Simulation summary

r2SCAN run on amorphous Ga-Zn oxide (Ga:Zn = 1:1), Ga atom (bonded to 4 O; 3.88 Å from the defect) at an O vacancy (charge +2; the missing O was bonded to 2 Ga and 1 Zn; nearest metals Zn at 2.5 Å, Ga at 2.9 Å, Ga at 2.9 Å, Zn at 2.9 Å and Ga at 3.1 Å) (remark: such values missed their lab check; a learned potential made the glass; includes a lasting rearrangement of the glass) finished: ⁷¹Ga C_Q = -6.6 MHz, asymmetry parameter of the nuclear quadrupole interaction = 0.30
r2SCAN run on amorphous Ga-Zn-O with Ga:Zn = 5:1, Ga atom (bonded to 4 O at 1.83 to 1.90 Å) (the 2nd highest in coupling of 3 such), defect-free, melt-quenched sample 7 (remark: such values missed their lab check; a learned potential made the glass) finished: ⁷¹Ga C_Q = -13.0 MHz, asymmetry parameter of the nuclear quadrupole interaction = 0.69
HSE06 on r2SCAN geometries run on amorphous-phase Ga2O3, Ga atom (neighbours O at 1.86, 1.89, 1.93, 2.00 and 2.01 Å; nearest metal Ga at 2.76 Å; 3.6 Å from the defect) at an O vacancy (charge +2; the missing O was bonded to 3 Ga; nearest metals Ga at 1.6 Å, Ga at 2.0 Å, Ga at 2.1 Å, Ga at 3.6 Å and Ga at 3.6 Å) (remark: such values missed their lab check; a learned potential made the glass; includes a lasting rearrangement of the glass) finished: ⁷¹Ga C_Q = 10.5 MHz, asymmetry parameter of the nuclear quadrupole interaction = 0.45
LAK on r2SCAN geometries run on amorphous Ga-Zn-O with Ga:Zn = 2:1, Ga atom (bonded to 4 O; 3.70 Å from the defect) at an O vacancy holding one H (charge +1; as H on metal; the missing O was bonded to 2 Ga and 1 Zn; nearest metals Ga at 2.1 Å, Zn at 2.4 Å, Ga at 2.5 Å, Ga at 2.6 Å and Zn at 3.2 Å) (remark: such values missed their lab check; a learned potential made the glass; the sign means little, as η is near 1) finished: ⁷¹Ga C_Q = 11.3 MHz